Calculations on CuFeO(OH)2F in Cc with r²SCAN yield a net spin moment of 0.00 μB/atom.
With r²SCAN+U, we obtain for CdFeC2O6 in P-1 a net spin moment of 0.00 μB/atom.
Calculations on VZn3SiN5 in P21 with r²SCAN yield a net spin moment of 0.00 μB/atom.
Calculations on sodium carbonate (Na2CO3) in C2/m with GGA-PBE yield a net spin moment of 0.00 μB/atom.
With r²SCAN, we obtain for Os2Cs2O9 in R-3m a net spin moment of 0.00 μB/atom.
Calculations on NbPaBaO6 in P6322 with r²SCAN yield a net spin moment of 0.00 μB/atom.
With HSE, we obtain for Cu2ZnBr4 in I-42m a net spin moment of 0.00 μB/atom.
Calculations on DyCu2Ge2 in I4/mmm with GGA-PBE (remark: 4f moments left out) yield a net spin moment of 0.00 μB/atom.
With r²SCAN, we obtain for AgNaTe in Pnma a net spin moment of 0.00 μB/atom.
With r²SCAN, we obtain for Pt2FeMn in P4/mmm a net spin moment of 0.92 μB/atom.
Calculations on MnCuAgTe2 in Cc with r²SCAN yield a net spin moment of 0.00 μB/atom.
With HSE, we obtain for NaLi5C3O9 in P1 a net spin moment of 0.00 μB/atom.
With r²SCAN, we obtain for NiLa3As5 in P63/mcm a net spin moment of 0.00 μB/atom.
With GGA-PBEsol, we obtain for AuSr2H6 in I4/mmm a net spin moment of 0.00 μB/atom.
With r²SCAN+rVV10, we obtain for ThCu2RaSe4 in C2/m a net spin moment of 0.00 μB/atom.
With GGA-PBE, we obtain for CoLaC2 in Amm2 a net spin moment of 0.00 μB/atom.
With r²SCAN, we obtain for TlKCs2F6 in Fm-3m a net spin moment of 0.00 μB/atom.
With r²SCAN+rVV10, we obtain for gallium germanium telluride (GaGeTe) in P-3m1 a net spin moment of 0.00 μB/atom.
Calculations on Sr2NaO in Cmme with r²SCAN yield a net spin moment of 0.00 μB/atom.
Calculations on zinc oxalate (ZnC2O4) in C2/m with r²SCAN yield a net spin moment of 0.00 μB/atom.
Calculations on BaB2C2 in I4/mcm with r²SCAN yield a net spin moment of 0.00 μB/atom.
Calculations on Rb3Au3Sb2 in R-3m with GGA-PBE yield a net spin moment of 0.00 μB/atom.
Calculations on copper aluminum disulfide (CuAlS2) in Pmc21 with r²SCAN yield a net spin moment of 0.00 μB/atom.
Calculations on RhSbTe in Pmn21 with r²SCAN yield a net spin moment of 0.00 μB/atom.